DFT results

Calculations on SrBiO3 (R3) (temperature: 900, doping: 19) with r2SCAN with spin-orbit coupling yield an electron conductivity effective mass at 900 K and a carrier concentration of 10¹⁹ cm⁻³ of 10.05 m0, a peak thermoelectric power factor (PF) for electrons at 900 K with a constant relaxation time of 10 fs of 9.7 μW/(cm K²), a best-axis power factor S²σ at optimal electron doping at 900 K for a relaxation time of 10 fs of 10.4 μW/(cm K²), a m*<sub>cond</sub> (10¹⁹ holes/cm³, 900 K) of 18.23 m0, a maximum p-type power factor at 900 K (τ = 10 fs) of 9.9 μW/(cm K²) and a (S²σ)_max for hole doping along the highest-PF axis (CRTA, τ = 10 fs, T = 900 K) of 12.2 μW/(cm K²). Calculations on Ga<sub>4</sub>CdSb<sub>4</sub>S (R3m) (temperature: 900, doping: 19) with r2SCAN with spin-orbit coupling yield an electron conductivity effective mass at 900 K and a carrier concentration of 10¹⁹ cm⁻³ of 0.16 m0, a peak thermoelectric power factor (PF) for electrons at 900 K with a constant relaxation time of 10 fs of 37.2 μW/(cm K²), a best-axis power factor S²σ at optimal electron doping at 900 K for a relaxation time of 10 fs of 42.7 μW/(cm K²), a m*<sub>cond</sub> (10¹⁹ holes/cm³, 900 K) of 0.37 m0, a maximum p-type power factor at 900 K (τ = 10 fs) of 15.6 μW/(cm K²) and a (S²σ)_max for hole doping along the highest-PF axis (CRTA, τ = 10 fs, T = 900 K) of 21.3 μW/(cm K²).